[a mean-field microkinetic model on r2SCAN+rVV10//rev-vdW-DF2 (worse than guessing on published processes)] thermal ALD of Ni2Al3 on Al-terminated Ni2Al3(10-11) from Ni(Me-amd)2, then Al(CH3CH(CH2)CH3)3, doses: 10 Pa for 2 s then 100 Pa for 10 s, with 5 s purges, Me-amd: N,N'-dimethylacetamidinate (remark: this model missed its lab check; growth from the precursor alone may be false; the precursor already loosens a ligand as it lands; the model has no sink for the precursor's carbon, so any that stays limits growth; saturation is unsure, as dense layers rebuild the surface; growth, off the film's composition, with solid C favoured; the co-reactant alone keeps depositing its own metal; not yet steady): net growth per cycle (GPC) of Al at 300 °C = 0.00 atoms/nm², net growth per cycle (GPC) of Ni at 300 °C = 0.67 atoms/nm²
[a mean-field microkinetic model on optB88-vdW//rev-vdW-DF2 (worse than guessing on published processes)] thermal ALD cycle Ni(CO)₄ → purge → AlH(CH₃)₂ → purge for NiAl on the Al-terminated (100) surface of NiAl, doses: 10 Pa for 2 s then 100 Pa for 10 s, with 5 s purges (remark: this model missed its lab check; growth from the precursor alone may be false; the model has no sink for the precursor's carbon, so any that stays limits growth; saturation is unsure, as dense layers rebuild the surface; unlimited, CVD-like growth from an endless supply of gas, off the film's composition, with solid C favoured; the co-reactant alone keeps depositing its own metal; the precursor alone deposits more if its residues can form a compound; not yet steady): net growth per cycle (GPC) of Al at 100 °C = 100 atoms/nm², net growth per cycle (GPC) of Ni at 100 °C = 0.33 atoms/nm²